First-principles data

Crystal, Symmetry, System, Functional, Remark, Result
LuHS, P63/mmc, -, HSE06, -, calculated minimum direct band gap 2.83 eV
Mo3Se2S4, Amm2, "gap: HSE06, wavelength: 589, thickness: 500", "r2SCAN with independent particles and HSE06's gap, where absorption reaches 1 per μm", "by direct transitions alone, 0.16 eV above the indirect gap", E(α = 1 μm⁻¹) 2.00 eV
KSnSeCl, Pmn21, -, r2SCAN+rVV10, or more, heaviest principal electron mass 50 m_e; effective hole mass m_h* along the direction of largest mass 50 m_e
LiHoS2, R-3m, "temperature: 300, carriers: holes, doping: 19", phonons at Γ and the response to a field (PBEsol), -, static dielectric constant ε_s (AMSET input) 18.0; effective polar phonon frequency in energy units 42 meV